First-principles data

monoclinic hafnia, Sc dopant on a Hf site, charge 0, spin 1/2, about C1 symmetry, nucleus: Hf with 7 O at 2.04 to 2.23 Å, 2.23 Å from the atom with the most spin by PBEsol on HSE06 geometries (remark: a lower, rearranged state exists; the isotropic part lacks core polarization) => ¹⁷⁷Hf Fermi contact hyperfine interaction -10.8 MHz, ¹⁷⁷Hf anisotropic hyperfine parameter b (A∥ = a + 2b) -0.36 MHz